Calculated properties

compound	system	functional	remark	binding energy (positive if bound) relative to 4 separate atoms of interstitial H 7.9 Å into the Si (Fermi level at mid-gap of Si) [eV]
Si vacancy with added 4 H near the interface of HfO₂ on Si(001)	3.1 Å into the Si from interface 1, the upper (001) face of Si against HfO2	HSE06	one site in one model; includes a wider rearrangement of the stack; its rebonding leaves an atom further out short of a bond; not checked against measurements	7.67